Simulation summary

| crystal | symmetry | system | method | result | lab value |
|---|---|---|---|---|---|
| Ba2CuUO6 | I4/m | (100) surface | r²SCAN | surface energy per unit area 0.90 J m⁻² | - |
| hexagonal HfNi$_2$Sb | No. 194 | - | r²SCAN | calculated bandgap 0.00 eV | - |
| TaCoGe | Pnma | - | GGA-PBEsol | volume per atom 13.6 Å3/atom | - |
| trigonal Ca$_3$N$_2$ | No. 164 | - | r²SCAN | formation energy per atom -0.87 eV atom⁻¹ | Ca3N2 (Ia-3): formation enthalpy = -439.6 kJ/mol (298 K) |
| orthorhombic FeY$_2$SbO$_7$ | No. 74 | - | PBEsol+DMFT at 600 K with no U on the anions | photon energy at α = 5 × 10⁴ cm⁻¹ for an insulator in DMFT 3.7 eV; DMFT-calculated linear absorption coefficient for 633 nm light 0.5 per μm; R(633 nm) from DMFT 14 %; paramagnetic-phase gap from DMFT optics 1.4 eV; solar-weighted absorptance of the 200-nm-thick insulator film from dynamical mean-field theory 13 % | - |
| orthorhombic PtLi$_2$O$_2$ | No. 71 | - | DD-r2SCANH with spin-orbit coupling | calculated bandgap 4.10 eV | - |
| triclinic Bi$_2$La$_4$O$_9$ | No. 1 | - | r2SCAN's bands fitted to HSE06's (with spin-orbit coupling) | energy gap E$_g$ of the band structure used, at the HSE06+SOC level 3.52 eV | - |
| orthorhombic HfSc$_2$Se$_4$ | No. 65 | temperature: 1200 | PET-MAD, by classical dynamics | mean α$_L$ (300–1200 K) from uMLIP molecular dynamics 15.9 ppm/K | - |